Calculated properties

4H-silicon carbide in P63mc, Al_Si–V_C pair, 4H polytype, charge -2, spin 1/2, on the hexagonal site of Si and the quasi-cubic site of C, about Cs symmetry, nucleus: Si with 3 C at 1.90 to 1.94 Å, with the most spin, mean of 2 alike / r²SCAN on HSE06 geometries / atomic spin population (Voronoi partitioning) 0.246 electrons
silicon, point defect Sc_i, charge 0, spin 3/2, about Td symmetry, nucleus: Sc with 10 Si at 2.50 to 2.79 Å, part of the defect and with the most spin / DD-PBE0 on HSE06 geometries (remark: the ground state is unsure; sensitive to the k-mesh) / atomic spin population (Voronoi partitioning) 0.591 electrons
alpha-quartz silica in P3221, Hf_Si–O_i pair, charge -1, spin 1/2, about C1 symmetry, nucleus: Si with 5 O at 1.65 to 1.79 Å, 1.79 Å from the atom with the most spin / HSE06 / atomic spin population (Voronoi partitioning) -0.013 electrons / s contribution to the site's PAW-sphere spin magnetisation -0.005 electrons / p-projected spin magnetization within the atom's PAW sphere -0.006 electrons / d contribution to the site's PAW-sphere spin magnetisation -0.001 electrons
baddeleyite-type hafnium oxide, point defect Co_Hf, charge +2, spin 3/2, about C1 symmetry, nucleus: Co with 6 O at 1.84 to 1.97 Å, part of the defect and with the most spin / PBEsol on HSE06 geometries (remark: a lower, rearranged state exists; the ground state is unsure; another electronic state than HSE06's) / atomic spin population (Voronoi partitioning) 1.108 electrons